First-principles data

[r²SCAN] rhombohedral Dy2Rh3Si(01-15) surface (space group #166): electron work function = 3.57 eV
[the study of a defect in DD-RSH-CAM (with r2SCAN's lattice and size correction)] baddeleyite-type hafnia, Na_i center: DD-RSH-CAM donor transition level below the conduction band minimum = 0.77 eV, EA − E_VBM of the defect (DD-RSH-CAM) = 6.21 eV, depth of the deepest CTL from the closest band edge (DD-RSH-CAM functional) = 0.77 eV
[LDA] SrPd5 (space group P6/mmm), (20-21) surface: electron work function = 4.39 eV
[r²SCAN] AuCd-type NbPt: highest magnetic moment on any atom = 0.39 Bohr magnetons, magnetisation μ0M = 0.00 T, modulus of the electron spin polarization P(EF) = 0.00 %, E(lowest non-FM order) − E(FM) = -5 meV per magnetic atom
[the study of doping limits (r2SCAN, against HSE06's band edges)] chalcopyrite cadmium silicon phosphide: n-type doping limit below the conduction band minimum = -0.09 eV, Fermi-level limit for hole doping, measured upward from the top of the valence band = -0.07 eV, larger of the n-type and p-type doping limits = -0.07 eV
[r2SCAN+rVV10] hexagonal K6MnTe4 (space group #186): B0 = 17 GPa
[r²SCAN] rhombohedral C2MgO6Sr (space group #167): magnetic moment per atom = 0.00 μ_B/atom
[r²SCAN] orthorhombic Ga2GdNi(010) surface (space group #63): surface energy γ = 1.22 J m-2
[HSE06] monoclinic O7Ta2Zn2 (space group #12): calculated E_gap = 5.14 eV
[r²SCAN] tetragonal ScSnZr2 (space group #123): calculated E_gap = 0.00 eV
[r²SCAN] rhombohedral InTa2Ti2(11-20) surface (space group #166): electron work function = 4.23 eV
[r²SCAN] trigonal GdLi3S3 (space group #162): atomic volume = 19.5 Å³/atom
[LDA] pyrite-type ZnSe2 (space group Pa-3): density = 6.31 g cm⁻³, decomposition energy ΔEd (compound minus competing phases) = 110 meV per atom
[PBEsol] ScHf (space group P-6m2), compare: elements: V_PBEsol = 22.23 Å³/atom, formation energy calculated with the PBEsol functional = 0.013 eV per atom, PBEsol max. site moment = 0.00 Bohr magnetons
[HSE06] orthorhombic Ag2S4SiSr (space group #23): calculated minimum direct energy gap = 2.09 eV
[r²SCAN] orthorhombic Pt3SiY4 (space group #25): density = 9.02 g cm⁻³, decomposition energy ΔEd (compound minus competing phases) = 19 meV per atom, cohesive energy Ec = 5.99 eV per atom, total DOS at the Fermi energy = 0.62 per eV per atom
[the study of a defect (r2SCAN, against HSE06's band edges)] X2-Sc2SiO5 (space group C2/c), interstitial Cl: ΔHf of the defect at EF = E_VBM + Eg/2 in its most favorable growth limit = 2.84 eV, interstitial formation energy at mid-gap (elemental reference) = 1.64 eV
[r2SCAN+rVV10] tetragonal B4Pa (space group #127), spin polarisation off: atomic volume = 10.1 Å³/atom
[HSE06] tetragonal Cl4K2Te (space group #139): calculated minimum direct energy gap = 3.10 eV, calculated band gap including spin-orbit coupling = 2.97 eV
[G₀W₀@r2SCAN] monoclinic Ge2Se6Si (space group #15): calculated G₀W₀ quasiparticle band gap = 2.56 eV
[r²SCAN] orthorhombic Rh5SbSc2 (space group #55): density = 9.70 g cm⁻³, decomposition energy ΔEd (compound minus competing phases) = -108 meV per atom, cohesive energy Ec = 5.59 eV per atom, total DOS at the Fermi energy = 0.53 per eV per atom
[r²SCAN] Zr4CoPd (space group I422), (100) surface: electron work function = 3.66 eV
[r²SCAN] monoclinic Ge24PdSc4V23(010) surface (space group #5): surface energy γ = 1.63 J m-2
[r²SCAN] Mo6Fe3NiN2 (space group P21), (100) surface (remark: on (100), N next to Mo, H to Fe and Mo): EFS(NH3 dissociation, adjacent fragments, r²SCAN) = -2.84 eV
[PBEsol] tetragonal GaPb2Sb (space group #122): magnetic moment per atom = 0.00 μ_B/atom
[r2SCAN0] Sr16MoSi7O32 (space group P1): density = 4.66 g cm⁻³, decomposition energy ΔEd (compound minus competing phases) = 24 meV per atom
[r²SCAN] La16IrSi11 (space group P-4), (101) surface: surface energy γ = 1.05 J m-2
[HSE06] orthorhombic ClO4Tm3 (space group #63) (remark: 4f levels left out): calculated minimum direct energy gap = 5.77 eV
[r²SCAN] orthorhombic GdNiO3 (gadolinium nickelate) (space group #62), (121)-oriented surface: electron work function = 5.87 eV
[r²SCAN] orthorhombic LaRhZn (space group #62): atomic volume = 20.6 Å³/atom
[r²SCAN] monoclinic N3Sc2Zr2 (space group #12): surface energy of the most stable facet and termination = 1.43 J m-2, Φ (lowest-energy face, lowest-energy termination) = 2.90 eV
[the study of a molecule's splitting in DFT (r2SCAN, on a path from the gas that only a learned potential relaxed)] hexagonal Ce2Co12P7(12-31) surface (space group #174) (remark: on the CoP2 side of (12−31)): dissociative adsorption barrier of gas-phase H2 (r2SCAN) = 0 eV